{"compound": "hydrogen-covered silicon (110) surface", "system": "reaction Si2H6(g) + H* → SiH3* + SiH4(g) (exchange with a surface group; the molecule's Si atom gives one of its own H atoms to the leaving group, and takes the surface's) at a surface Si atom, 1.25 nm² cell", "method": "r²SCAN+rVV10", "remark": "not checked against measurements", "forward reaction barrier from the adsorbed state [eV]": 1.82, "apparent activation energy (TS relative to the separated reactants) [eV]": 1.61, "barrier for the back reaction of the adsorbed products [eV]": 1.95, "overall barrier height, largest energy difference between any state and a later, higher one, counting desorption [eV]": 1.82}